r²SCAN predicts that tetragonal La2Cu4ZnAl3 (P-4m2) has a minimum copper–aluminum bond distance d_min of 2.46 Å, a minimum copper–zinc bond distance d_min of 2.50 Å and a minimum lanthanum–copper bond distance d_min of 3.24 Å.
r²SCAN predicts that hexagonal La3RhIn3Si2 (P-62m) has a minimum rhodium–indium bond distance d_min of 2.87 Å, a minimum indium–silicon bond distance d_min of 2.91 Å and a minimum lanthanum–rhodium bond distance d_min of 3.03 Å.
r²SCAN predicts that orthorhombic La4Co2Cu (Cmcm) has a minimum lanthanum–cobalt bond distance d_min of 2.64 Å and a minimum lanthanum–copper bond distance d_min of 3.09 Å.
r²SCAN predicts that tetragonal Sc2MgCBi (P4/mmm) has a minimum magnesium–carbon bond distance d_min of 2.20 Å, a minimum scandium–carbon bond distance d_min of 2.30 Å and a minimum scandium–bismuth bond distance d_min of 3.18 Å.
r2SCAN+rVV10 predicts that monoclinic Ag2Sn3Se4 (C2/m) has a minimum silver–selenium bond distance d_min of 2.70 Å and a minimum tin–selenium bond distance d_min of 2.80 Å.
r²SCAN gives orthorhombic YW2Fe10 (Immm) a Fe–Fe nearest-neighbor distance of 2.40 Å, a W–W nearest-neighbor distance of 2.46 Å and a minimum yttrium–iron bond distance d_min of 3.00 Å.
r2SCAN+U predicts that orthorhombic NiRhO4 (Cmmm) has a minimum rhodium–oxygen bond distance d_min of 1.88 Å and a minimum nickel–oxygen bond distance d_min of 1.91 Å.
r2SCAN+rVV10 gives monoclinic C32H24N2O2 (C2) a minimum carbon–hydrogen bond distance d_min of 1.08 Å, a minimum carbon–oxygen bond distance d_min of 1.23 Å, a minimum carbon–nitrogen bond distance d_min of 1.36 Å and a C–C nearest-neighbor distance of 1.38 Å.